Formula; Symmetry; Case; Theory; Remark; Result
BaTi5O11; P21/c; neutral Ti vacancy (site 3 of 5), 68-atom cell; DFT (LDA); -; "net spin moment of the cell 1.994 μB; largest spin moment on one atom 0.630 μB"
CsB₃H₃; Fm-3m; neutral point defect V_B, 28-atom host supercell; DFT-PBEsol; -; "net spin moment of the cell 1 μB; largest spin moment on one atom 0.051 μB"
Ni₃Co₅Ru₂; P3m1; point defect Fe_Co (next to 9 Co and 3 Ru), with 20% iron; DFT-HSE06; doubtful; net spin moment of the cell 14.33 μB
Sn₃BaO₄; P-62c; point defect Bi_Sn, 1/12 substitution; DFT (LDA); doubtful; "net spin moment of the cell 0.004 μB; largest spin moment on one atom 0.000 μB"
CaCs₂Se₂; C2/c; neutral point defect V_Cs, 30-atom host supercell; DFT-PBEsol; doubtful; "net spin moment of the cell 0.111 μB; largest spin moment on one atom 0.045 μB"
Mn3Al8CdSi; Cm; middle pair; DFT-r2SCAN; doubtful: the moment doesn't fit the electron count, so bands are partly filled on this k-mesh; "net spin moment of the cell 10.78 μB; largest spin moment on one atom 2.165 μB"
KTaO₃ (KTO); Pm-3m; point defect Ag_Ta, with 12.5% silver; r2SCAN+rVV10; doubtful; "net spin moment of the cell 0.074 μB; largest spin moment on one atom 0.029 μB"
wolframite indium tantalate; P2/c; point defect Ir_Ta, 1/4 substitution; DFT-r2SCAN; -; net spin moment of the cell 2 μB